## Cd₅HgSe₆ (space group P31m)
r²SCAN results
Debye temperature (elastic): 171.6 K